{"compound": "Mg11Ag4Zn9", "space_group": "Cmmm", "method": "r2SCAN", "Vzz at the Ag nucleus [×10²¹ V/m²]": 2.88, "EFG asymmetry parameter η at the Ag site": 0.78}
{"compound": "hexagonal C2GeSiV4", "space_group": "P-6m2", "method": "r2SCAN", "Vzz at the C nucleus [×10²¹ V/m²]": 0.01}
{"compound": "orthorhombic BaRh", "space_group": "Pnma", "method": "r2SCAN", "Vzz at the Ba nucleus [×10²¹ V/m²]": -7.90, "EFG asymmetry parameter η at the Ba site": 0.10, "absolute value of the nuclear quadrupole coupling constant of barium [MHz]": 45.1, "Ba NQR frequency ν_NQR (highest line) [MHz]": 22.6, "Vzz at the Rh nucleus [×10²¹ V/m²]": 4.78, "EFG asymmetry parameter η at the Rh site": 0.14}
{"compound": "rhombohedral CrO12Sc6", "space_group": "R-3", "method": "r2SCAN", "Vzz at the Sc nucleus [×10²¹ V/m²]": -6.39, "EFG asymmetry parameter η at the Sc site": 0.38, "absolute value of the nuclear quadrupole coupling constant of scandium [MHz]": 34.0, "Sc NQR frequency ν_NQR (highest line) [MHz]": 7.17, "Vzz at the Cr nucleus [×10²¹ V/m²]": 1.18, "EFG asymmetry parameter η at the Cr site": 0.00}
{"compound": "hexagonal BiBrTe", "space_group": "P6_3mc", "method": "r²SCAN+rVV10", "Vzz at the Br nucleus [×10²¹ V/m²]": 4.01, "EFG asymmetry parameter η at the Br site": 0.00, "absolute value of the nuclear quadrupole coupling constant of bromine [MHz]": 29.9, "Br NQR frequency ν_NQR (highest line) [MHz]": 15.0}
{"compound": "monoclinic RbVO2(SeO4)·3H2O", "space_group": "P2_1", "method": "r2SCAN", "Vzz at the Rb nucleus [×10²¹ V/m²]": 3.04, "EFG asymmetry parameter η at the Rb site": 0.82, "absolute value of the nuclear quadrupole coupling constant of rubidium [MHz]": 9.80, "Rb NQR frequency ν_NQR (highest line) [MHz]": 5.42, "Vzz at the V nucleus [×10²¹ V/m²]": -7.10, "EFG asymmetry parameter η at the V site": 0.84}
{"compound": "trigonal HfMn8Mo3", "space_group": "P3m1", "method": "r2SCAN", "Vzz at the Hf nucleus [×10²¹ V/m²]": -7.40, "EFG asymmetry parameter η at the Hf site": 0.93, "absolute value of the nuclear quadrupole coupling constant of hafnium [MHz]": 603, "Hf NQR frequency ν_NQR (highest line) [MHz]": 117}
{"compound": "BaCu(PO4)Cl", "space_group": "P212121", "method": "r²SCAN+U", "Vzz at the Ba nucleus [×10²¹ V/m²]": -6.84, "EFG asymmetry parameter η at the Ba site": 0.54, "absolute value of the nuclear quadrupole coupling constant of barium [MHz]": 39.0, "Ba NQR frequency ν_NQR (highest line) [MHz]": 20.4, "Vzz at the Cu nucleus [×10²¹ V/m²]": -17.8, "EFG asymmetry parameter η at the Cu site": 0.13}
{"compound": "cubic Cr2MnSe4", "space_group": "Fd-3m", "method": "r2SCAN", "Vzz at the Mn nucleus [×10²¹ V/m²]": 0.00, "Vzz at the Cr nucleus [×10²¹ V/m²]": -0.94, "EFG asymmetry parameter η at the Cr site": 0.00, "absolute value of the nuclear quadrupole coupling constant of chromium [MHz]": 3.39, "Cr NQR frequency ν_NQR (highest line) [MHz]": 1.70, "Vzz at the Se nucleus [×10²¹ V/m²]": 1.72}
{"compound": "orthorhombic FeGa2La", "space_group": "Cmmm", "method": "r2SCAN", "Vzz at the La nucleus [×10²¹ V/m²]": 6.51, "EFG asymmetry parameter η at the La site": 0.30, "absolute value of the nuclear quadrupole coupling constant of lanthanum [MHz]": 32.4, "La NQR frequency ν_NQR (highest line) [MHz]": 6.89, "Vzz at the Fe nucleus [×10²¹ V/m²]": -6.46, "EFG asymmetry parameter η at the Fe site": 0.11}
{"compound": "tetragonal Nb2OsPtSn2", "space_group": "I-42d", "method": "r2SCAN", "Vzz at the Nb nucleus [×10²¹ V/m²]": -3.10, "EFG asymmetry parameter η at the Nb site": 0.77, "absolute value of the nuclear quadrupole coupling constant of niobium [MHz]": 24.0, "Nb NQR frequency ν_NQR (highest line) [MHz]": 3.80, "Vzz at the Sn nucleus [×10²¹ V/m²]": -4.24, "EFG asymmetry parameter η at the Sn site": 0.82}
{"compound": "tetragonal Ag3In4Sr2Zn", "space_group": "P-4m2", "method": "r2SCAN", "Vzz at the Sr nucleus [×10²¹ V/m²]": 1.84, "EFG asymmetry parameter η at the Sr site": 0.18, "absolute value of the nuclear quadrupole coupling constant of strontium [MHz]": 13.6, "Sr NQR frequency ν_NQR (highest line) [MHz]": 2.26, "Vzz at the Zn nucleus [×10²¹ V/m²]": -0.74, "EFG asymmetry parameter η at the Zn site": 0.00}
{"compound": "Ba2Y3Se6", "space_group": "C2/m", "method": "r²SCAN+rVV10", "Vzz at the Ba nucleus [×10²¹ V/m²]": -7.38, "EFG asymmetry parameter η at the Ba site": 0.03, "absolute value of the nuclear quadrupole coupling constant of barium [MHz]": 42.1, "Ba NQR frequency ν_NQR (highest line) [MHz]": 21.1}
{"compound": "MgAg2Zn2", "space_group": "P4/mbm", "method": "r2SCAN", "Vzz at the Mg nucleus [×10²¹ V/m²]": 1.24, "EFG asymmetry parameter η at the Mg site": 0.00, "absolute value of the nuclear quadrupole coupling constant of magnesium [MHz]": 5.95, "Mg NQR frequency ν_NQR (highest line) [MHz]": 1.78, "Vzz at the Ag nucleus [×10²¹ V/m²]": 4.56, "EFG asymmetry parameter η at the Ag site": 0.14}
{"compound": "cubic EuH6MgRu", "space_group": "F-43m", "method": "r2SCAN", "Vzz at the Eu nucleus [×10²¹ V/m²]": 0.00, "Vzz at the Mg nucleus [×10²¹ V/m²]": 0.00, "Vzz at the Ru nucleus [×10²¹ V/m²]": 0.00, "Vzz at the H nucleus [×10²¹ V/m²]": 0.85, "EFG asymmetry parameter η at the H site": 0.31, "absolute value of the nuclear quadrupole coupling constant of hydrogen [MHz]": 0.059}
{"compound": "orthorhombic BiNSc4Sn", "space_group": "Cmcm", "method": "r2SCAN", "Vzz at the N nucleus [×10²¹ V/m²]": 2.03, "EFG asymmetry parameter η at the N site": 0.01, "absolute value of the nuclear quadrupole coupling constant of nitrogen [MHz]": 1.00, "N NQR frequency ν_NQR (highest line) [MHz]": 0.755}
{"compound": "orthorhombic Al2O5Sn", "space_group": "Cmcm", "method": "r2SCAN", "Vzz at the Al nucleus [×10²¹ V/m²]": 1.14, "EFG asymmetry parameter η at the Al site": 0.28, "absolute value of the nuclear quadrupole coupling constant of aluminum [MHz]": 4.03, "Al NQR frequency ν_NQR (highest line) [MHz]": 1.19, "Vzz at the Sn nucleus [×10²¹ V/m²]": 3.46, "EFG asymmetry parameter η at the Sn site": 0.60}
{"compound": "InAlTe3", "space_group": "Cc", "method": "r²SCAN+rVV10", "Vzz at the In nucleus [×10²¹ V/m²]": -6.86, "EFG asymmetry parameter η at the In site": 0.42, "absolute value of the nuclear quadrupole coupling constant of indium [MHz]": 128, "In NQR frequency ν_NQR (highest line) [MHz]": 21.0, "Vzz at the Al nucleus [×10²¹ V/m²]": -1.62, "EFG asymmetry parameter η at the Al site": 0.22}
{"compound": "YbFeB4", "space_group": "Pbam", "method": "r2SCAN", "Vzz at the Fe nucleus [×10²¹ V/m²]": 2.63, "EFG asymmetry parameter η at the Fe site": 0.32}
{"compound": "orthorhombic F2O4PU", "space_group": "Pmmn", "method": "r²SCAN+rVV10", "Vzz at the P nucleus [×10²¹ V/m²]": -1.22, "EFG asymmetry parameter η at the P site": 0.49, "Vzz at the F nucleus [×10²¹ V/m²]": 3.22, "EFG asymmetry parameter η at the F site": 0.24}
{"compound": "monoclinic Ca2Si6Sr", "space_group": "C2/m", "method": "r2SCAN", "Vzz at the Sr nucleus [×10²¹ V/m²]": 1.98, "EFG asymmetry parameter η at the Sr site": 0.48, "absolute value of the nuclear quadrupole coupling constant of strontium [MHz]": 14.6, "Sr NQR frequency ν_NQR (highest line) [MHz]": 2.39, "Vzz at the Ca nucleus [×10²¹ V/m²]": 1.15, "EFG asymmetry parameter η at the Ca site": 0.23}
{"compound": "orthorhombic FeIr5Nb2", "space_group": "Amm2", "method": "r2SCAN", "Vzz at the Fe nucleus [×10²¹ V/m²]": -5.52, "EFG asymmetry parameter η at the Fe site": 0.47}
{"compound": "orthorhombic Cs2FeS4Ti", "space_group": "Fddd", "method": "r²SCAN+rVV10", "Vzz at the Cs nucleus [×10²¹ V/m²]": 4.04, "EFG asymmetry parameter η at the Cs site": 0.97, "absolute value of the nuclear quadrupole coupling constant of cesium [MHz]": 0.335, "Cs NQR frequency ν_NQR (highest line) [MHz]": 0.064, "Vzz at the Fe nucleus [×10²¹ V/m²]": -15.6, "EFG asymmetry parameter η at the Fe site": 0.16}
{"compound": "cubic BiO6PaRb2", "space_group": "Fm-3m", "method": "r2SCAN", "Vzz at the Rb nucleus [×10²¹ V/m²]": 0.00, "Vzz at the Bi nucleus [×10²¹ V/m²]": 0.00, "Vzz at the Pa nucleus [×10²¹ V/m²]": 0.00, "Vzz at the O nucleus [×10²¹ V/m²]": 10.1, "EFG asymmetry parameter η at the O site": 0.00, "absolute value of the nuclear quadrupole coupling constant of oxygen [MHz]": 6.25}